Computed values

trigonal NbTa<sub>5</sub>C<sub>6</sub> [P-3m1] was studied in r2SCAN meta-GGA, where its density of states within about 0.4 eV of the Fermi energy equals 0.312 states/eV per atom. rhombohedral Al<sub>5</sub>AsSb<sub>4</sub> [R3m] was studied in HSE06 hybrid DFT, where its wavenumber of the lowest-lying optical phonon at the Brillouin zone centre (negative if imaginary) equals 41.21 cm-1. rhombohedral MgSiO<sub>3</sub> (magnesium metasilicate) [R32] (under 6 GPa) was studied in r2SCAN meta-GGA, where its (V − V<sub>0</sub>)/V<sub>0</sub> equals -2.460 %. monoclinic HgSbP [Cm] (uniaxial [010] strain of +1.6%) was studied in r2SCAN+D3(BJ), where its first-shell Hg bond distance (max.) equals 3.753 Å and its mean ε<sub>trans</sub> equals -0.987 %.